DFT results

r2SCAN+rVV10 run on Cs5Hg19 (space group I4/m, No. 87) finished: rigidity modulus = 7 GPa, Young's modulus E = 18 GPa
r2SCAN+rVV10 run on Y6GaSe4S (space group C2/m) finished: rigidity modulus = 50 GPa, Young's modulus E = 124 GPa
r2SCAN run on Hf3Ni2Rh3B (space group P-62m) finished: rigidity modulus = 106 GPa, Young's modulus E = 272 GPa
r2SCAN run on Tm6CoBi2 (space group P-62m, No. 189) finished: rigidity modulus = 35 GPa, Young's modulus E = 88 GPa
r2SCAN+U run on NaMnSi2O6 (space group C2/c) finished: rigidity modulus = 70 GPa, Young's modulus E = 177 GPa
r2SCAN run on Ti2Si (space group P63/mmc) finished: rigidity modulus = 94 GPa, Young's modulus E = 233 GPa
r2SCAN run on ZrVGe (space group I4/mmm) finished: rigidity modulus = 85 GPa, Young's modulus E = 210 GPa
r2SCAN run on CuGa3P2Se2 (space group P-4m2, No. 115) finished: rigidity modulus = 42 GPa, Young's modulus E = 108 GPa